Simulation summary

Task: estimate the r2SCAN+rVV10 result for a free-standing (110) film of 6 cation layers cut from tetragonal (P42/nmc) Hf0.5Zr0.5O2 (indexed on a 3.6 × 3.6 × 5.2 Å cell, Hf and Zr in alternate planes, with 2 × (O added as a peroxide) on each face per 26 Å² cell) (remark: not checked against measurements; it may have no barrier to the lower form; only metastable).
Answer: mean bond length of O bound to 4 cations (at the surface) 2.19 Å, mean Bader charge of O bound to 4 cations (at the surface) -1.35 e, mean bond length of peroxide O bound to 1 cation (at the surface) 1.96 Å, mean Bader charge of peroxide O bound to 1 cation (at the surface) -0.59 e, mean bond length of peroxide O bound to 2 cations (at the surface) 2.14 Å and mean Bader charge of peroxide O bound to 2 cations (at the surface) -0.65 e